Relaxed structures from a DFT study of the aqueous cleavage of the Zr-N bond of ZrF3-NHZr(OH)3 (a cluster model of the oxidised surface of a nitride of Zr) by HF with H3O⁺; 3 further explicit waters, its parts already together

They can include metastable forms and fragments. Learned potentials proposed many of the starting structures.

The products' complex (4 F, 14 H, 1 N, 7 O and 2 Zr atoms, charge +1, singlet), relaxed in B3LYP-D4 in a continuum of water:
28
pbc="F F F"
O 1.038 0.8 1.012
Zr 2.025 -0.483 -0.552
O 0.735 0.603 -1.945
O 3.552 0.731 -0.364
N 2.807 -1.78 1.216
Zr -2.744 1.143 -0.061
F -4.364 0.934 -1.196
F -3.295 2.944 0.592
F -2.138 -0.737 -0.613
F -1.509 0.899 1.553
O 2.666 -1.723 -1.885
O 0.189 -1.678 -0.002
O -4.162 0.172 1.498
O -1.368 1.907 -1.35
H 1.397 1.682 1.198
H -0.108 1.143 -1.703
H 2.392 -2.716 1.242
H 3.823 -1.909 1.169
H -3.966 0.218 2.448
H 2.788 -2.432 -2.526
H 0.195 -2.638 -0.139
H 3.84 1.44 0.228
H -1.253 2.857 -1.503
H 0.072 0.816 1.247
H 2.61 -1.347 2.124
H -5.128 0.232 1.412
H -0.719 -1.346 -0.249
H 0.623 0.268 -2.849
